formula, symmetry, method, remark, ΔH_mix relative to RbCl₂ (I4/mmm) and RbI₂ (I4/mmm) [meV atom⁻¹]
orthorhombic ordered RbI₁.₇₅Cl₀.₂₅, Amm2, MACE-MPA-0 (machine-learned potential), doubtful: the cell and its end members may not have kept one structure, 13.10
orthorhombic ordered RbI₀.₂₅Cl₁.₇₅, Amm2, MACE-MPA-0 (machine-learned potential), doubtful: the cell and its end members may not have kept one structure, 28.20